With r2SCAN+rVV10, we obtain for TiCl4 adsorbed on a full inhibitor layer of acetylacetone (enol) (bound by Hacac + NH2* → C5H7O2* + NH3; 3.4 per nm²) on amorphous Si3N4, surface groups: 4.3 NH2/nm² + 4.3 NH/nm² (A = 1.16 nm² per cell) (remark: one patch of a glass that a learned potential made; the slab has a lower form) a d_min(Ti_molecule–O_inhibitor) of 2.03 Å, a z-position of the precursor Ti relative to the top heavy atom of the undisturbed layer of 1.3 Å and a net Bader charge of the adsorbed molecule of -0.14 e.